First-principles data

When orthorhombic Ru₄CoNi₃ (Imm2) (at 20 GPa) is calculated with BEEF-vdW, the magnetization M is 0.13 μB/atom. When orthorhombic Fe₃CoPtNi₇ (Pmmm) (-1% biaxial strain in the (001) plane) is calculated with HSE12s, the magnetization M is 1.54 μB/atom. We ran rev-vdW-DF2 on trigonal TiMn₂Se₆ (P3̄m1) (on the lattice of TiMn2S6) and found that its magnetization M is 0.54 μB/atom. When Ti4RhCo3 (P4/mmm) is calculated with PBEsol+SOC, the magnetization M is 0.35 μB/atom. We ran TASK on tetragonal ordered MnIr₂Ga₀.₅Al₀.₅ (P4/mmm) and found that its magnetization M is 1.06 μB/atom. When tetragonal Co₅PtCu (I4mm) is calculated with PBEsol, the magnetization M is 1.22 μB/atom. We ran OFR2 on trigonal Fe₂Si (P3̄m1) (+1.6% uniaxial strain along [0001]) and found that its magnetization M is 0.67 μB/atom. When hexagonal FeB₂ (P6/mmm) is calculated with PBEsol+SOC, the magnetization M is 0.20 μB/atom. When hexagonal Fe₃In (P6₃/mmc) (spins parallel) is calculated with PBEsol+SOC, the magnetization M is 1.66 μB/atom. We ran MN15-L on monoclinic FePd₂Ni (P2/m) (at 12 GPa) and found that its magnetization M is 1.14 μB/atom. When hexagonal Gd₃O (P6₃22) is calculated with PBEsol+U, the magnetization M is 5.76 μB/atom. When tetragonal Ta₂Ag₉Ni (P4/mmm) is calculated with LDA (remark: doubtful: a missing or small moment may come from starting with too little spin, or none), the magnetization M is 0.00 μB/atom. When trigonal SrFe₂Se₆ (P3̄1m) is calculated with PBEsol+SOC (remark: doubtful: the cell's symmetry or starting geometry may have kept it from a lower structure), the magnetization M is 0.19 μB/atom. When monoclinic Na₆CrFeSi₂C₂O₁₄ (Pm) is calculated with LDA+U (remark: not the ground state), the magnetization M is 0.31 μB/atom. When tetragonal CuMn₂InTe₄ (I4̄2m) is calculated with r2SCANh, the magnetization M is 0.00 μB/atom. When Y2ScNi9 (R-3m) is calculated with r²SCAN, the magnetization M is 0.17 μB/atom.